Calculated properties

r2SCAN on HSE06 geometries run on wurtzite GaN in P63mc, interstitial Mo, charge +1, spin 1/2, about C3v symmetry, nucleus: Ga with 4 N at 1.93 to 1.96 Å, 3.85 Å from the atom with the most spin, mean of 3 alike (remark: the isotropic part lacks core polarization; in a test radical the isotropic part was over 25% off the all-electron value) finished: isotropic hyperfine parameter a(⁶⁹Ga) = 26.4 MHz, dipolar hyperfine coupling T(⁶⁹Ga) (A∥ = A_iso + 2T) = 1.19 MHz